First-principles data

[LDA] MoNi3Cu4 (No. 115) (remark: without LO-TO splitting): top optical phonon = 284 cm⁻¹
[SOGGA] Cs2PdH6 (No. 225) (remark: without LO-TO splitting): top optical phonon = 1951 cm⁻¹
[MACE-MPA-0 (machine-learned potential)] LiB (No. 194), using the RhB cell parameters (remark: without LO-TO splitting): top optical phonon = 576 cm⁻¹
[PET-OMat-S (machine-learned potential)] Co5Ga4Al (No. 123) (remark: without LO-TO splitting): top optical phonon = 347 cm⁻¹
[HSE06] Lu2Pt2In (No. 127) (remark: without LO-TO splitting): top optical phonon = 146 cm⁻¹
[r²SCAN] ScNi2 (Fd-3m) (remark: without LO-TO splitting): top optical phonon = 330 cm⁻¹
[MACE-MPA-0 (machine-learned potential)] YNbNi2Sn2 (No. 160) (remark: without LO-TO splitting): top optical phonon = 250 cm⁻¹
[GGA-PBEsol] Rb2Pt3S4 (No. 69) (remark: without LO-TO splitting): top optical phonon = 391 cm⁻¹